r2SCAN+U gives perovskite CaCrO3 a density of 4.44 g/cm³ and a decomposition energy (negative if stable) of 47 meV/atom. DFT-r2SCAN predicts that K2LiNbO4 [Cmc2_1, no. 36] has a density of 2.94 g/cm³, a decomposition energy (negative if stable) of 34 meV/atom and a cohesion energy of 5.07 eV/atom. DFT-r2SCAN gives InAl(BO3)2 [R-3, no. 148] a density of 4.72 g/cm³, a decomposition energy (negative if stable) of -8 meV/atom and a cohesion energy of 6.17 eV/atom. r2SCAN+rVV10 predicts that Sc8C3N2H4Cl2 [P2/m, no. 10] (spin-restricted) has a density of 3.45 g/cm³, a cohesion energy of 5.47 eV/atom and an electronic DOS g(EF) of 0.065 per eV per atom. DFT-r2SCAN gives BiAsO3 [P-1, no. 2] a density of 7.13 g/cm³, a decomposition energy (negative if stable) of 30 meV/atom and a cohesion energy of 4.05 eV/atom. r2SCAN+rVV10 predicts that Li3ScBi2 [Ibam, no. 72] has a density of 5.18 g/cm³ and a cohesion energy of 3.00 eV/atom. r2SCAN+rVV10 predicts that RbLi2Br3 [Cmc2_1, no. 36] has a density of 3.31 g/cm³ and a cohesion energy of 3.21 eV/atom. r2SCAN+rVV10 gives Na2AgSb [Cmcm, no. 63] a density of 4.46 g/cm³, a decomposition energy (negative if stable) of -30 meV/atom and a cohesion energy of 2.48 eV/atom. r2SCAN+rVV10 gives LiThAsTe [R3m, no. 160] a density of 6.64 g/cm³ and a decomposition energy (negative if stable) of 119 meV/atom. r2SCAN+rVV10 gives La2GaI2 [P-3m1, no. 164] a density of 5.39 g/cm³, a decomposition energy (negative if stable) of 118 meV/atom, a cohesion energy of 4.10 eV/atom and an electronic DOS g(EF) of 0.46 per eV per atom. DFT-r2SCAN gives SmAu4Cd3 [Im-3m, no. 229] a density of 12.85 g/cm³, a decomposition energy (negative if stable) of 159 meV/atom and an electronic DOS g(EF) of 0.39 per eV per atom. DFT-r2SCAN gives LuAuGe [P6_3mc, no. 186] a density of 12.35 g/cm³, a decomposition energy (negative if stable) of -66 meV/atom, a cohesion energy of 4.70 eV/atom and an electronic DOS g(EF) of 0.11 per eV per atom. r2SCAN+rVV10 predicts that Ag3Au5S4 [P-1] has a density of 8.99 g/cm³ and a cohesion energy of 3.47 eV/atom. DFT-r2SCAN gives Ca3MgCo2Ni6 [Pm, no. 6] a density of 5.76 g/cm³, a cohesion energy of 3.84 eV/atom and an electronic DOS g(EF) of 0.573 per eV per atom. DFT-r2SCAN predicts that K2Au3Tl [P63/mmc] has a density of 9.52 g/cm³, a decomposition energy (negative if stable) of 99 meV/atom, a cohesion energy of 2.57 eV/atom and an electronic DOS g(EF) of 0.39 per eV per atom. DFT-r2SCAN predicts that YZnGe [P6_3/mmc, no. 194] has a density of 6.24 g/cm³, a decomposition energy (negative if stable) of -75 meV/atom, a cohesion energy of 3.93 eV/atom and an electronic DOS g(EF) of 0.18 per eV per atom. DFT-PBE predicts that NiS3 [P1, no. 1] has a density of 2.63 g/cm³, a decomposition energy (negative if stable) of 31 meV/atom and a cohesion energy of 3.68 eV/atom. r2SCAN+rVV10 gives CuTiBr6 [P-1, no. 2] a density of 3.96 g/cm³, a decomposition energy (negative if stable) of 74 meV/atom and a cohesion energy of 3.16 eV/atom. r2SCAN+rVV10 gives Li2Ca3Sb4 [P2_1/c, no. 14] a density of 4.30 g/cm³ and a cohesion energy of 3.26 eV/atom. DFT-r2SCAN predicts that NaBiMo2O8 [I-4] has a density of 5.79 g/cm³, a decomposition energy (negative if stable) of -33 meV/atom and a cohesion energy of 5.16 eV/atom. In experiments on it, the density is 5.713 g/cm³ (scheelite-type, single crystal, calculated from X-ray cell). DFT-PBE predicts that Cr2VSbO8 [Imm2, no. 44] has a density of 5.33 g/cm³, a decomposition energy (negative if stable) of 33 meV/atom and a cohesion energy of 5.31 eV/atom. DFT-PBE gives Ru3O5F [Cmmm] a density of 6.80 g/cm³, a decomposition energy (negative if stable) of 33 meV/atom, a cohesion energy of 5.17 eV/atom and an electronic DOS g(EF) of 0.43 per eV per atom. r2SCAN+U predicts that Na2CrO3 [C2/c, no. 15] has a density of 3.17 g/cm³. DFT-r2SCAN predicts that LiCuAl2Se4 [Pc] has a density of 4.09 g/cm³, a decomposition energy (negative if stable) of 8 meV/atom and a cohesion energy of 3.85 eV/atom.